We ran r²SCAN+rVV10 on Na<sub>3</sub>PuTi<sub>2</sub>Te<sub>6</sub> [C2/m, No. 12] and found that its net magnetization is 0.24 T and its spin polarization P at the Fermi energy is 100 %. We ran r²SCAN+rVV10 on Cs<sub>2</sub>PuS<sub>3</sub> [P2<sub>1</sub>/m, No. 11] and found that its net magnetization is 0.24 T.